Formula & Symmetry & System & Theory & Remark & Result & experiment \\
\hline
trigonal In$_{3}$Al$_{2}$BN$_{6}$ & P31m, no. 157 & - & PET-OMat-S (machine-learned potential) & - & softest optical mode frequency at q = 0 (negative if unstable) 139.7 cm⁻¹ & - \\
hexagonal BAs & P6$_{3}$/mmc, no. 194 & - & GFN1-xTB (tight binding) & - & bulk modulus B 75 GPa & BAs (cubic, F-43m): bulk modulus = 148 GPa \\
cubic Mg$_{4}$ZrN$_{4}$ & P$\bar{4}$3m, no. 215 & - & rVV10 & - & m$_{e}$* 0.39 mₑ & - \\
FePtPdNi & Cmmm & - & PBE & - & formation enthalpy -0.07 eV/atom & - \\
orthorhombic Al$_{3}$PAs$_{2}$ & C222, no. 21 & - & PET-OMat-S (machine-learned potential) & - & formation enthalpy -0.53 eV/atom & - \\
In2AlBC2 & P-6m2 & at 2 GPa & PBEsol & - & atomic volume 13.9 Å^3/atom & - \\
trigonal ordered Ga$_{0.5}$Al$_{0.5}$N & P3m1, no. 156 & - & GW (G0W0@PBEsol) & - & calculated E$_{g}$ 4.08 eV & - \\
Bi2S3 & R-3m & +1.5% biaxial strain in the (0001) plane & PBEsol0 & - & calculated minimum vertical band gap 1.823 eV & Bi2S3 (Pnma): smallest direct gap = 1.7 eV (electrodeposited film) \\
CsNiVF6 & Imma & - & PBE+U & - & magnetic moment per atom 0.00 μB per atom & - \\
cubic MgCu$_{4}$Sn & F$\bar{4}$3m, no. 216 & under 8 GPa & PET-MAD-S 1.6 (machine-learned potential) & - & atomic volume 13.3 Å^3/atom & - \\
rhombohedral NdMo$_{6}$Te$_{8}$ & R$\bar{3}$, no. 148 & - & PBEsol & - & formation enthalpy -0.42 eV/atom & - \\
trigonal ordered Hf$_{0.5}$Zr$_{0.5}$Se$_{2}$ & P$\bar{3}$m1, no. 164 & - & PET-OMAD-S+D3(BJ) (machine-learned potential) & - & softest optical mode frequency at q = 0 (negative if unstable) 35.68 cm⁻¹ & - \\
monoclinic La$_{2}$ScAlO$_{6}$ & C2/m, no. 12 & - & r2SCAN & - & minimum first-shell distance around La 2.390 Å; distance from La to its farthest first-shell neighbor 2.535 Å & - \\
monoclinic Ag$_{3}$Cu$_{9}$Sn$_{4}$ & Pm, no. 6 & - & PBE & doubtful & density of electronic states g(E) within roughly 0.4 eV on either side of the Fermi level 0.254 states/eV per atom & - \\
cubic BaSrZrHfO$_{6}$ & F$\bar{4}$3m, no. 216 & - & r2SCAN & - & calculated density 6.825 g cm⁻³; average nearest-neighbor distance 2.244 Å; a-axis length 8.315 Å; mean distance d$_{avg}$ of the 6 nearest atoms from the Hf site 2.067 Å & - \\
tetragonal RbSmFe$_{4}$As$_{4}$ & P4/mmm, no. 123 & - & PBE & - & atomic volume 19.0 Å^3/atom & - \\